Q: What does r2SCAN meta-GGA give for boron replacing gallium adjacent to a vacant gallium site in hexagonal GaN (charge -1, C1 symmetry, local vibrational mode: the 2nd highest of 6 found about its light atoms) (remark: may lie within the host's longitudinal optical band)?
A: The kinetic energy distribution (KED) fraction for one nitrogen atom in the vicinity of the defect is 0.33, the mode kinetic energy fraction on the defect B is 0.20, the fraction of the mode's kinetic energy on one N atom 1.59 Å from the defect B atom is 0.07, the fraction of the mode's kinetic energy on one N atom 1.66 Å from the defect B atom is 0.07, the fraction of the mode's kinetic energy on one N atom 1.64 Å from the defect B atom is 0.04 and the fraction of the mode's kinetic energy on one N atom 1.68 Å from the defect B atom is 0.02.

Q: What does r2SCAN meta-GGA give for Be on Al's site next to O on As's site in zinc-blende AlAs in F-43m (charge 0, C3v symmetry, local vibrational mode: the 6th highest of 7, in a phonon gap)?
A: The mode kinetic energy fraction on the defect O is 0.54, the fraction of the mode's kinetic energy on a nearby As atom (larger contribution of 2 such atoms) is 0.06, the fraction of the mode's kinetic energy on a nearby As atom (smaller contribution of 2 such atoms) is 0.06, the fraction of the mode's kinetic energy on an Al atom 1.93 Å from the defect's O (largest fraction among 3 such atoms) is 0.06, the proportion of the vibrational mode's kinetic energy carried by an Al neighbour 1.93 Å away from the O of the defect (2nd greatest share of 3 such neighbours) is 0.06 and the proportion of the vibrational mode's kinetic energy carried by an Al neighbour 1.93 Å away from the O of the defect (3rd greatest share of 3 such neighbours) is 0.06.

Task: estimate the r2SCAN meta-GGA result for germanium replacing yttrium adjacent to silicon replacing yttrium in bixbyite Y₂O₃ (charge +2, C1 symmetry, local vibrational mode: the 2nd highest of 4 found about its light atoms).
Answer: mode kinetic energy fraction on the defect Si 0.43, fraction of the mode's kinetic energy on an O atom 1.69 Å from the defect's Si (largest fraction among 3 such atoms) 0.25, proportion of the vibrational mode's kinetic energy carried by an O neighbour 1.69 Å away from the Si of the defect (2nd greatest share of 3 such neighbours) 0.15, proportion of the vibrational mode's kinetic energy carried by an O neighbour 1.69 Å away from the Si of the defect (3rd greatest share of 3 such neighbours) 0.10 and tilt of the defect Si atom's oscillation direction away from ⟨100⟩ 20 °

Q: What does r2SCAN meta-GGA give for a carbon-on-silicon antisite defect adjacent to titanium replacing silicon in 4H-SiC (4H polytype, charge -1, C1 symmetry, local vibrational mode: the highest of 5, mostly of atoms other than the defect's C, in a phonon gap)?
A: The E_kin(atom)/E_kin(mode) for one C at 1.66 Å from the defect C is 0.17, the E_kin(atom)/E_kin(mode) for one C at 1.69 Å from the defect C is 0.16, the E_kin(atom)/E_kin(mode) for one C at 1.70 Å from the defect C is 0.10, the kinetic energy distribution (KED) fraction for one carbon atom in the vicinity of the defect is 0.07 and the E_kin(atom)/E_kin(mode) for one C at 1.60 Å from the defect C is 0.06.

Task: estimate the r2SCAN meta-GGA result for Se on S's site next to interstitial H in 2H-MoS2 in P63/mmc (2H polytype, at the measured lattice, charge 0, C1 symmetry, local vibrational mode: the highest of 3, mainly a stretch of S-H).
Answer: mode kinetic energy fraction on the defect H 0.98, fraction of the mode's kinetic energy on one S atom 1.40 Å from the defect H atom 0.02 and angle between the c axis and the displacement of the defect H atom 44 °

Task: estimate the r2SCAN meta-GGA result for N on O's site next to P on Ge's site in α-quartz GeO2 in P3121 (charge 0, C1 symmetry, local vibrational mode: the highest of 7, shared by the defect's P and N).
Answer: mode kinetic energy fraction on the defect N 0.76, mode kinetic energy fraction on the defect P 0.21 and angle between the c axis and the displacement of the defect N atom 47 °